Computed values

formula; space group; method; Re(ε) at 633 nm; Im(ε) at 633 nm
ScCu4Si2; P42/mnm; DFT-r2SCAN; -1.1; 13